Calculated properties

Ru₂USi₂ (space group I4/mmm, No. 139) by r²SCAN => cohesive energy (Ec) 6.31 eV atom⁻¹